1. wurtzite Al₀.₆₇Sc₀.₃₃N with 8.33% Ca and 8.33% Ti on the cation sublattice, zero external stress, random alloy modelled by one Al₂₄Sc₁₆Ti₄Ca₄N₄₈ SQS, no domain walls: r2SCAN+rVV10 clamped-ion elastic constant C33 331 GPa
2. gas-phase dissociative electron attachment e⁻ + NbCl5(PMe3) → NbCl5⁻ + PMe3: PBE0-D3(BJ)//ωB97X-D3(BJ) (remark: not checked against measurements) thermochemical threshold energy at 0 K -1.76 eV
3. ZrC (Fm-3m, No. 225), O interstitial, lowest-energy site, O kicks out C and occupies its site, O coordinated by 6 Zr and 1 C, host C displaced off-lattice, O referenced to H₂O with H₂ as by-product: r²SCAN (remark: not checked against measurements) solution energy (without zero-point energy) 1.15 eV, solution energy (with zero-point energy) 0.91 eV
4. the gas-phase ligand exchange Rh(MeCp)(chd) + AlCl3 → Rh(chd)Cl + Al(MeCp)Cl2, chd: 1,3-cyclohexadiene: PBE0-D3(BJ)//ωB97X-D3(BJ) (remark: not checked against measurements; one step's saddle wasn't found in DFT) transition-state enthalpy at 298 K (relative to the separated reactants, singlet path, step 1 of 2) -23.8 kJ/mol
5. an adatom of In on free-standing monolayer 1T-SnSe2: r2SCAN+rVV10 (remark: such values missed their lab check) transition level above valence band (+2/+1) -0.76 eV, transition level below conduction band (+2/+1) 1.87 eV, transition level relative to the vacuum level (+2/+1) -7.10 eV
6. NiCl on Al/Ni-terminated NiAl(110) in the presence of preadsorbed CH₃ (7.5 × 10¹⁴ cm⁻²), supercell area of 0.94 nm²: r2SCAN+rVV10//rev-vdW-DF2 (remark: the same calculation in rev-vdW-DF2 missed its lab check on clean surfaces; the layer rearranges into a lower form than its reference; an adsorbed state may be short-lived) formation energy (against Ni(s), HCl(g) and H2(g)) -0.55 eV, change in adsorption energy from the clean surface (positive if weaker) -0.16 eV
7. 4H-SiC, Cl substitutional on C adjacent to a Mg substitutional on Si, lowest formation energy configuration for each q: r²SCAN (remark: not checked against measurements) lowest principal value of the elastic dipole (positive if it expands the crystal) (charge -1, Fermi level at the valence band top) 18.8 eV, middle principal value of the elastic dipole (positive if it expands the crystal) (charge -1, Fermi level at the valence band top) 27.3 eV, highest principal value of the elastic dipole (positive if it expands the crystal) (charge -1, Fermi level at the valence band top) 30.0 eV
8. surface step SiCl₂N(CH₃)₂* → N(CH₃)₂* + SiCl₂* on molybdenum/silicon-terminated tetragonal MoSi₂(110): rev-vdW-DF2 (remark: not checked against measurements) reaction energy (each species adsorbed separately) 0.39 eV
9. tetragonal SrTiO₃, Mo substitutional on Ti, net spin moment: 2 μB for charge 0, 3 μB for charge -1: DD-r2SCAN (remark: depends on the cell's size; may include a distortion of the host itself; from an extrapolated curve; such barriers missed their lab check, and real ones can be far lower) classical capture barrier from the configuration-coordinate curves (hole capture at charge -1) 1.69 eV
10. Ti (P6₃/mmc, No. 194), freestanding 1.07-nm-diameter nanowire oriented along the [0001] direction, 24-atom repeat unit: PBEsol on rescaled r2SCAN geometries (remark: functionals differ widely on its moments) density of states at the Fermi level 1.02 states/(eV atom)
11. reaction AlH(CH₃)₂* → Al(CH₃)₂* + H* on Al-terminated RuAl(100) precovered with 11.2 CO per nm², supercell area of 1.07 nm²: rev-vdW-DF2 (remark: this method missed its lab check on clean surfaces' barriers; the surface itself rearranges; the layer rearranges into a higher form than its reference, and a lower one may exist; it binds differently on the clean surface) energy of the transition state less that on the clean surface, both relative to the gas 2.04 eV
12. diamond-cubic Ge (Fd-3m), Si on Ge's site next to interstitial H, at the measured lattice, charge 0, spin 1/2, about C3v symmetry, nucleus: H with 1 Si at 1.59 Å and 1 Ge at 1.74 Å, part of the defect, 1.74 Å from the atom with the most spin: HSE (remark: this charge is never the stable one; probably depends on the cell's size) isotropic ¹H hyperfine coupling a -52.1 MHz, axial ¹H hyperfine coupling b (A∥ = a + 2b) 14.4 MHz, net spin on the atom (in its Voronoi cell) 0.092 electrons, net s spin on the atom (in its PAW sphere) -0.013 electrons, net p spin on the atom (in its PAW sphere) 0.008 electrons